| Crystal | Symmetry | System | Theory | Result |
|---|---|---|---|---|
| SrPtO3 | Cmcm | (130) surface | r2SCAN meta-GGA | specific surface energy 1.2 J m⁻² |
| Mg4TeSe2S | I-42m, tetragonal | (102) surface | r2SCAN meta-GGA | specific surface energy 0.5 J m⁻² |
| GaGeO3 | P-31m, trigonal | - | r2SCANh | volume per atom 12 Å³ per atom |
| germanium disulfide (GeS2) | I-42d, tetragonal | - | r2SCAN meta-GGA | a-axis lattice thermal conductivity at room temperature (r2SCAN, phonon BTE) 6.55 W m⁻¹ K⁻¹; b-axis lattice thermal conductivity at room temperature from the Boltzmann transport equation with r2SCAN 6.55 W m⁻¹ K⁻¹; c-axis lattice thermal conductivity at room temperature from the Boltzmann transport equation with r2SCAN 8.99 W m⁻¹ K⁻¹; r2SCAN BTE mean free path Λ_50 at 50% thermal conductivity accumulation at room temperature 37.0 nm; isotropic average of the lattice thermal conductivity tensor at room temperature without isotopic disorder (phonon Boltzmann equation, r2SCAN meta-GGA) 7.57 W m⁻¹ K⁻¹; four-phonon (4ph) share of scattering among the phonons responsible for heat transport at room temperature from the Peierls–Boltzmann equation in r2SCAN 13.3 % |
| Th4Ge3S | R-3m, rhombohedral | - | r2SCAN+rVV10 | net magnetization 0.0 μB/atom |
| Tb2Mg | I4/mmm, tetragonal | - | r2SCAN meta-GGA | volume per atom 29 Å³ per atom |
| Rh2InTe | P2_1/c, monoclinic | - | r2SCAN, from the Fermi surface | average Drude plasma frequency 2.54 eV |
| Mg4Se3S | R3m, rhombohedral | (11-23) surface | r2SCAN meta-GGA | specific surface energy 0.7 J m⁻² |